First-principles data

We ran rVV10 on rhombohedral BiSb₃S₂Te₄ (R3m) (remark: without LO-TO splitting) and found that its ω_max(Γ) is 205 cm-1. When Ti3TaSi2 (Cmmm) is calculated with HSE (remark: doubtful: it includes the strain energy of another functional's geometry), the enthalpy of formation is -0.6 eV per atom.